Calculated properties

## Sr<sub>2</sub>Ca<sub>4</sub>P<sub>3</sub>At<sub>3</sub> (C2/m)
DFT (r2SCAN) results
mean distance from Sr to its 3 nearest neighbours: 3.015 Å
mean distance from Ca to its 3 nearest neighbours: 2.877 Å